Simulation summary

According to PBEsol on HSE06 geometries, copper at the zinc position adjacent to sulfur at the oxygen position in wurtzite zinc oxide (0 charge state, S = 1/2, symmetry close to Cs) has a net spin magnetization summed over all Cu sites of 0.50 electrons, a net spin magnetization summed over all O sites of 0.27 electrons, a net spin magnetization summed over all S sites of 0.17 electrons and a net spin magnetization summed over all Zn sites of 0.05 electrons.